First-principles data

compound  case  functional  remark  result
amorphous SiO2 with 4.1 OH groups per square nanometer  reaction O-H* + O-SiCl3* → (O)2SiCl2* + HCl (later ligand exchange; following O-H* + SiCl4 → O-SiCl3* + HCl; the grafted Si is bonded to one O of the surface), 1.45 nm² cell  r2SCAN+rVV10  one patch of a glass that a learned potential made  zero-point correction to the activation barrier -0.10 eV; zero-point correction to the reaction energy (to the separated products) -0.12 eV
Si(110) with all other surface sites terminated by H  reaction SiH2Br2(g) → SiH2Br* + Br* (dissociative adsorption) at two bonded surface atoms (bare Si and bare Si), 1.25 nm² cell  r2SCAN+rVV10  -  zero-point correction to the activation barrier (from the adsorbed state) -0.01 eV; zero-point correction to the transition-state energy (relative to the separated reactants) 0.01 eV; zero-point correction to the adsorption energy before reaction 0.01 eV; zero-point correction to the reaction energy (from the separated reactants to the product) 0.04 eV
otherwise H-terminated Si(001)-(2×1)  reaction CH3* + H* → CH4(g) (recombinative desorption) at the two atoms of one dimer (Ge-CH3 and Ge-H), 2.36 nm² cell  r2SCAN+rVV10  -  zero-point correction to the activation barrier -0.10 eV; zero-point correction to the reaction energy (to the separated products) 0.01 eV